DFT results

Formula; Method; Remark; Calculated optical gap E_opt from Tauc extrapolation [eV]
a-Sb32As27Te27S14; r2SCAN with HSE06's shift; "a learned potential made the glass; this method failed a lab check: Tauc gap, between like materials"; 0.609